DFT results

We ran PBEsol on monoclinic copper germanium sulfide (Cc) (+1% (010) biaxial strain) (remark: without LO-TO splitting) and found that its ω_max(Γ) is 382 cm⁻¹.

When Zn4AuNi3Sr2 (Amm2) is calculated with r2SCAN, the mean nearest-neighbour (NN) distance of nickel for a coordination number of 5 is 2.449 angstrom.

We ran r2SCAN on CuNi2Mo (P4/mmm) (keeping the MoPt2Cu lattice) and found that its electrical resistivity at 300 K is 21.9 μΩ cm.

When Zn3Ir3Mg2 (Amm2) is calculated with PET-MAD-S 1.6 (machine-learned potential), the formation energy is -0.33 eV/atom.